Calculated properties

1. TaNb2Co3 (P4/mmm), spins ferromagnetic: DFT-PBEsol atomic volume 14.1 Å³ per atom
2. In5GaSe6, 2D form, -0.75% biaxial strain in its plane: DFT-PBEsol (remark: doubtful) electron affinity χ 4.30 eV
3. GdRh5 (P6/mmm), on the lattice of GdCo5: r2SCAN+rVV10 near-Fermi-level density of states (DOS, window half-width ≈ 0.2 eV) 0.799 states/eV per atom, degree of spin polarisation around E_F 2.83 %
4. ordered Sc0.5Ga0.5N (R-3m): DFT-PBEsol low-frequency dielectric constant 45.4
5. ordered In0.75Al0.25N (Pmm2): PBE0@PBE computed direct gap E_g,dir 1.867 eV
6. ZrSn2S5Se (P3m1): r2SCAN+D3(BJ) directional harmonic mean hole mass ⟨1/m_h*⟩⁻¹ 0.609 mₑ
7. ordered GaSe0.5S0.5, 2D form, -1% uniaxial strain along a shortest lattice vector: revTPSS (remark: doubtful) ionisation energy 6.02 eV
8. SnWO5 (I4mm): DFT-PBEsol (remark: doubtful) directional harmonic mean hole mass ⟨1/m_h*⟩⁻¹ 1.503 mₑ
9. ZnGaAlSe4 (I-4), at 1 GPa: DFT-PBEsol low-frequency dielectric constant 10.1
10. BaTaNO2 (P4/mmm): DFT-r2SCAN atomic volume 13.8 Å³ per atom
11. Fe6SnAs (P-6m2), -3% biaxial strain in the (0001) plane, other dimensions held: DFT-PBE avg. NN distance r_NN 2.503 Å, shortest Fe–X distance (X in the first shell) 2.428 Å, d_max from Fe to its first coordination shell 2.758 Å
12. AlBN2 (Pmm2): PET-OMat-S+D3(BJ) (machine-learned potential) atomic volume 11.8 Å³ per atom
13. MnFe2PdNi8 (Pmmm): DFT (LDA) degree of spin polarisation around E_F -25.77 %, largest local spin magnetic moment μ_spin 3.005 μB
14. beta-SrCN2 (R-3m): HSE06@PBE computed band gap E_g 4.36 eV
15. Ba3AsPO8 (R3m): DFT-r2SCAN computed direct gap E_g,dir 5.407 eV
16. Ba2TiSnO6 (Pmm2), -0.75% biaxial strain in the (001) plane: DFT-PBE computed direct gap E_g,dir 2.404 eV